Within r2SCAN, the (110) surface of V4Fe5Ga [P4/mmm] (8.0 Å film) (remark: doubtful) is found to have an electronic density of states near the Fermi level (within about 0.2 eV) of 0.839 states/eV per atom, an electron spin polarization in an energy window around EF of -23.88 % and a maximum atom-resolved spin moment of 2.070 μ_B.